Nb2ZrHf3N6 (space group P3m1) by GGA-PBEsol -> cell volume per atom 11 Å³/atom
rock-salt germanium carbide (space group Fm-3m), ε_biax = +3% in the (001) plane by GFN1-xTB (tight binding) -> cell volume per atom 11 Å³/atom
AlCuCo2 (space group P3m1) by EAM (force field) -> cell volume per atom 12 Å³/atom
Heusler LiPd2Ge (space group Fm-3m) by GGA-PBEsol -> cell volume per atom 13 Å³/atom
NbTi5C2N2 (space group C2), +1% biaxial strain in the (001) plane by GFN1-xTB (tight binding) -> cell volume per atom 11 Å³/atom
Fe8Ni3CuO16 (space group C2) by PBE+U -> cell volume per atom 11 Å³/atom
Pd9Cr2Hf (space group I4/mmm) by GGA-PBE -> cell volume per atom 15 Å³/atom
HfSi3O8 (space group P2), ε_biax = -0.75% in the (001) plane by GGA-PBE -> cell volume per atom 9 Å³/atom